| Formula | System | Method | Remark | Result |
|---|---|---|---|---|
| 2×1-reconstructed Si(001), otherwise H-terminated | reaction Si2H5* + H* → SiH2* + SiH4(g) (elimination from an adsorbed fragment; the group's SiH3 leaves with the other site's H, and its Si atom bonds to that site) at the two atoms of one dimer (Si-Si2H5 and Si-H), 2.36 nm² slab cell | transition-state theory on r2SCAN+rVV10 | not checked against measurements | lg(k/s⁻¹) at 400 °C -4.8; lg(k/s⁻¹) at 600 °C -0.5; lg(k/s⁻¹) at 800 °C 2.3; lg(k/s⁻¹) at 1000 °C 4.2 |
| amorphous SiO₂ with a surface OH concentration of 4.1 per nm² | reaction O-H* + O-Ru(C5H5)* → (O)2Ru* + CpH (later ligand exchange; following O-H* + RuCp2 → O-Ru(C5H5)* + CpH; the grafted Ru is bonded to one O and one OH of the surface), 1.45 nm² slab cell | transition-state theory on r2SCAN+rVV10 | this method missed its lab check on barriers; a spin crossing wasn't calculated; may be largely strain; one patch of a glass that a learned potential made; the products lie above the transition state | lg(k/s⁻¹) at 100 °C 0.3; lg(k/s⁻¹) at 200 °C 2.9; lg(k/s⁻¹) at 300 °C 4.7; lg(k/s⁻¹) at 400 °C 5.9 |